wurtzite MgTe(10-10), 12.0 Å film; r²SCAN+D3(BJ); ionization potential 6.10 eV